First-principles data

r²SCAN predicts that CuTiTaO5 [C2/m, No. 12] has a formation energy of -2.7 eV per atom.
r²SCAN gives BiInSn6Te8 [P4/mmm] a bulk modulus of 42 GPa.
r2SCANh gives Ag7HgMnGa7O8S8 [P1, No. 1] a calculated band gap of 1.9 eV.
r2SCAN+U gives Ti5IrO12 [F222] a volume of 12 Å³ per atom.
a calculation of effective masses (r2SCAN on HSE06's structure, without spin-orbit coupling) predicts that Ca4Sb6O13 [Amm2] has a density-of-states mass of the electrons of 1.76 mₑ, a density-of-states mass of the holes of 3.19 mₑ, a mean hole mass of 1.85 mₑ, an electrons' least distance to the next band, among the states near their edge of 0.61 eV, an electron mass in the lightest direction of 0.25 mₑ and an electron mass in the heaviest direction of 29.31 mₑ.
HSE06 gives Zn9In14Te6Se24 [C2, No. 5] a calculated least direct gap of 1.39 eV and a calculated band gap with spin-orbit coupling of 1.14 eV.
r²SCAN gives Re5RuN2 [Pmm2] a formation energy of -0.1 eV per atom.
r²SCAN predicts that the (010) GeSeCl2 surface [Pna21, No. 33] has a surface energy of 0.0 J/m².
r²SCAN predicts that AcNiGe [I41md, No. 109] has a volume of 23 Å³ per atom.
r²SCAN predicts that YbMgSi [Pnma] has a density of 5.73 g/cm³, an energy above competing phases of 13 meV/atom, a cohesive energy of 3.33 eV/atom and a states at Fermi level of 0.74 per eV per atom.
r²SCAN gives Ba2AgWO6 [I4/m, No. 87] (remark: the magnetic order is undecided) a net magnetic moment of 0.1 μB per atom.
the study of adsorption in HSE06 (starting from r2SCAN+rVV10's structures) gives the (130) CsCuHfS3 surface [Cmcm, No. 63] (slab: large) an adsorption energy of CO by HSE06 of -0.52 eV.
r2SCAN+rVV10 predicts that Mg4Cd10SnTe16 [Cm, No. 8] has a shear modulus of 13 GPa and a Young's modulus of 35 GPa.
r2SCAN+rVV10 predicts that K6Tl3Hg10VS20 [C2] has a net magnetic moment of 0.0 μB per atom.
r²SCAN gives the (110) enargite-type copper selenophosphate surface a surface energy of 0.2 J/m².
HSE06 predicts that Li2Sr2ScGaN4 [P21, No. 4] has a calculated least direct gap of 3.41 eV and a calculated band gap with spin-orbit coupling of 3.21 eV.
r²SCAN predicts that Cs18Ti4O17 [P-1, No. 2] has a formation energy of -2.1 eV per atom.
a learned potential (on structures that it relaxed and DFT didn't) predicts that rhombohedral BiAlO3 [R3c, No. 161] (ion: Cu, by: interstitial, directions: 1) has a migration barrier for interstitial Cu along the easiest path, by a learned potential of 1.18 eV.
r2SCANh gives CuMg31Ti7NbN32 [P1] a calculated band gap with spin-orbit coupling of 2.04 eV.
r²SCAN predicts that Ti3BN [P21/m, No. 11] has a formation energy of -1.2 eV per atom.
r²SCAN predicts that Cu8HfTa7O24 [P2, No. 3] (remark: the magnetic order is undecided) has a largest atomic moment of 0.14 μB, a magnetisation of 0.02 T and a size of the spin polarisation at Fermi level of 100 %.
r2SCAN+rVV10 gives Ca2Y2HfSi3O13 [P-1, No. 2] a density of 4.90 g/cm³, an energy above competing phases of 23 meV/atom and a cohesive energy of 6.93 eV/atom.
r2SCAN+rVV10 predicts that Ta2S [P4/mmm] has a formation energy of -0.7 eV per atom.
r²SCAN gives Ba4V2O8Te [I-42d] a density of 4.52 g/cm³, an energy above competing phases of 91 meV/atom and a cohesive energy of 5.75 eV/atom.